Calculated properties

## N$_2$ on fluorinated m-ZrO$_2$($\bar{1}$11), surface F density 18.0 × 10¹⁴ cm⁻², molecular adsorption, coverage 0.75 nm⁻²
r2SCAN+rVV10 results
remark: the surface is metastable, as it has a lower form
length of the shortest adsorbate-to-surface N-Zr bond: 2.91 Å
largest N-N bond length change upon adsorption: -0.001 Å